Simulation summary

1. one Cu atom adsorbed on two epitaxial Cu monolayers constrained to the in-plane lattice of their Rh(111) substrate: DFT (PBEsol) (remark: the same calculation in r2SCAN+rVV10 missed its lab check on metal adatoms; the added element's arrangement is assumed) adatom binding energy relative to the free atom (negative = bound) -3.111 eV
2. isolated Cu adatom on Cu(100) biaxially stretched by 3%: r2SCAN+rVV10 (remark: this method missed its lab check on metal adatoms) adatom binding energy relative to the free atom (negative = bound) -3.474 eV